Simulation summary

Crystal & Symmetry & System & Method & Remark & Result \\
\hline
ferroelectric LiNbO3 & R3c & vanadium (V, which isn't a vacancy) on Nb's site & DD-RSH-CAM & this charge state isn't settled & distance from the V atom to its nearest neighbour, O (charge -4) 1.96 Å; displacement of the V atom from the lattice site (charge -4) 0.08 Å \\
polar orthorhombic (Pca21) ZrO2 & - & (101) film at +2% biaxial strain, uniform polarization reversal with oxygen crossing the cation planes, through Pbcm & r²SCAN+rVV10 & - & volume per cation site (at the transition state) 34.21 Å³; theoretical band gap (at the transition state) 4.5 eV \\
an extra Ga atom in amorphous Al3O3N & - & mean over cells' lowest sites & r2SCAN meta-GGA & not checked against measurements; a learned potential made the glass; charge or spin leaves the guest in some cells & transition level above valence band (+1/0) 3.44 eV \\
zinc-blende BP & F-43m & Rh on B's site & r²SCAN with HSE06 band edges & a charge may not be stable & lowest stable charge -1 e \\
Si(100)-(2×1)-H phase with all dimers doubly occupied as H–Si–Si–H & - & band of the C-C stretch of CH bonded to two C and Ru (mixed with the bend of CH bonded to two C and Ru; the 3rd highest in wavenumber of 3 such; 2 modes per cell) at the reacting site after the step Si-H* + Ru(EtCp)(dmpd) → Si-Ru(EtCp)* + Hdmpd (dmpd = 2,4-dimethylpentadienyl), computational cell 1.2 nm² in area & r²SCAN+rVV10 & not checked against measurements; the product may have lower forms & infrared intensity (per cell, field normal to the surface) 1.6 km/mol \\
second transition state for breaking the Si-C bond between Si(OSiH₃)₂(OH) and CH₃ by NH₂O⁻ ion in water, in a cluster model of a low-k organosilicate & - & 3 further explicit waters, etchant at 1 mol/L, associative path; at this point: Si-C breaks and H transfer & B3LYP-D4/C-PCM & - & Si-C distance (bond to the leaving group) 2.355 Å; magnitude of the imaginary frequency 1138 cm-1 \\
rhombohedral LaAlO3 & R-3c & Mg on Al's site next to interstitial H, in its lowest form at each charge & HSE06 hybrid DFT & rough, as the host's stress is far from linear; not checked against measurements & relaxation volume (charge 0) 10.1 Å³; slope of the formation energy with tensile biaxial strain in the (001) plane (charge 0) -233 meV/%; slope of the formation energy with tensile strain under uniaxial stress along [100] (charge 0, minimum over orientations) -78 meV/%; slope of the formation energy with tensile strain under uniaxial stress along [100] (charge 0, maximum over orientations) -1 meV/% \\
ZrO₂ (Pca2₁) doped with Ce at 12.5% of the cation sublattice & - & (001) film, equibiaxial strain -2%, one SQS realization (Zr₂₈Ce₄O₆₄), lowest unconstrained path found for polarization switching in 32 f.u. & r²SCAN+rVV10 & - & volume per cation site (at the transition state) 33.94 Å³; theoretical band gap (at the transition state) 2.5 eV \\
reduced-density amorphous InGaZnO₄ (ρ = 5.24 g cm⁻³) & - & O atom (bonded to 3 In; 3.30 Å from the defect) at an O vacancy with one H 2.5 Å away (charge -1; as H on metal; the missing O was bonded to 1 In and 2 Zn; the metals nearest to the vacant site are Zn at 1.2 Å, In at 1.9 Å, Zn at 2.8 Å, Ga at 3.1 Å and Ga at 3.4 Å) & HSE06 on r²SCAN geometries & such values missed their lab check; a learned potential made the glass; metals trap two of the electrons, and in HSE06 such forms are almost never as stable as charge +1 & quadrupole coupling C_Q of ¹⁷O 5.35 MHz \\
SiC & P63mc & Cl on C's site at the C core of the basal 30° Shockley partial, 4H polytype, Burgers vector 1/3⟨1-100⟩, line along ⟨11-20⟩, glide plane (0001), core structure: glide set, with its core atoms paired along the line, one defect per 12.3 Å of line & HSE06 on r²SCAN geometries & the same calculation in r2SCAN missed its lab check in Si & binding energy to the dislocation (positive if they attract, Fermi level 0.46 eV above the valence band) 1.82 eV; binding energy to the dislocation (positive if they attract, Fermi level 2.39 eV above the valence band) 4.48 eV \\
wurtzite GaN & P63mc & Be on Ga's site next to a vacancy of N, net spin 0 μB at charge +2 and 1 μB at charge +1 & DD-r²SCAN & one charge is never the lowest (negative U) & transition level above valence band (+2/+1) 1.34 eV; transition level below conduction band (+2/+1) 2.35 eV \\
titanium monosilicide & Pnma & Ge-for-Ti substitution (Ge_Ti), chemical potentials bounded by the elemental phases or spontaneous vacancy formation, competing compounds not considered & optB86b-vdW on r²SCAN geometries & not checked against measurements & solution energy (Ti-rich, Ge from bulk Ge) 4.03 eV; solution energy (Si-rich, Ge from bulk Ge) 2.49 eV \\
WF₆ on β-Si₃N₄(0001) with 6.0 Si-H and 6.0 NH per nm² & - & associative (non-dissociative) adsorption at 0.67 nm⁻² & r²SCAN+rVV10 & the gap nearly closes, so it's sensitive to the cell and method & net Bader charge on the adsorbate -0.06 e; vacuum level shift on adsorption 0.09 eV \\
θ-alumina & C2/m & Ga-vacancy pair (Ga_Al–V_O), charge -1, spin 1/2, on the Al site with 4 O at a mean 1.77 Å and the O site with 3 Al at a mean 1.79 Å, about C1 symmetry, nucleus: O with 3 Al at 1.75 to 1.86 Å, 3.37 Å from the atom with the most spin & r²SCAN on HSE06 geometries & - & quadrupole coupling eQVzz/h of ¹⁷O 3.97 MHz; net spin on the atom (in its Voronoi cell) 0.024 electrons \\
interfacial diffusion of Ar along the Ti-terminated Rh(111)–TiN(111) coincidence boundary & - & 16:13 coincidence cell, rotation angle 13.9°, TiN strained by -0.4% and -0.4% & RPBE & the same calculation in r2SCAN missed its lab check; an idealized interface & segregation energy from its most stable site in bulk Rh (negative if bound) -0.82 eV \\
Mo substituting for Al at the (112)[1-10] symmetric tilt grain boundary in θ-CuAl₂ & - & 1.21 at/nm² of solute & DFT (PBEsol) & not checked against measurements; may include another fault beside the boundary; a lower structure may exist & segregation energy from the same sort of site in bulk CuAl2 (negative if bound) (most stable site) -0.76 eV \\